Computed values

* amorphous In-Zn-O with In:Zn = 1:2, Zn atom (bonded to 4 O at 1.96 to 2.00 Å) (the highest in coupling of 3 such), pristine structure from quench run 1: HSE06 on r²SCAN geometries (remark: such values missed their lab check; a learned potential made the glass) quadrupole coupling C_Q of ⁶⁷Zn 23.1 MHz
* gaseous Cu(acac)(OH2), name: (acetylacetonato)(aqua)copper: ωB97X-D3(BJ) Hirshfeld charge on the Cu atom 0.32 e, Hirshfeld charge on the acetylacetonato ligand -0.45 e, Hirshfeld charge on the aqua ligand 0.13 e
* Ba interstitial in hydrogenated amorphous silicon carbonitride (a-SiCN:H, 39 at.% H), average of the lowest-energy sites of the cells: PBEsol on r²SCAN geometries (remark: not checked against measurements; the glass is a bond-switching model) transition level above valence band (+2/0) 1.43 eV
* RuAl in Pm-3m, step along [010] on the Al-ended (100) surface, unreconstructed, one layer high, from the vicinal (501) surface with terraces 14.9 Å wide, second lowest-energy edge termination in PBEsol at midway chemical potentials, whose least coordinated atom is Al with 8 neighbours, with 0.5 fewer Al atoms per period than the crystal and its terraces would have: PBEsol (remark: such dipoles came out smaller than the few measured ones) step dipole moment per period (positive if it lowers the work function) -0.627 D